tungsten thermal ALD on W(110), precursor W(CO)$_{6}$, second reactant NH$_{3}$, third reactant H$_{2}$, doses: 10 Pa for 2 s then 100 Pa for 10 s then 100 Pa for 10 s, with 5 s purges by a mean-field microkinetic model on optB88-vdW//rev-vdW-DF2 (worse than guessing on published processes) (remark: this model missed its lab check; the model has no sink for the precursor's carbon, so any that stays limits growth; saturation is unsure, as dense layers rebuild the surface; no growth of W, with solid WC favoured; that may be false, as this functional puts deposition too far uphill) -> net W gain per ALD cycle at a substrate temperature of 100 °C 0.00 atoms/nm², net W gain per ALD cycle at a substrate temperature of 400 °C 0.00 atoms/nm²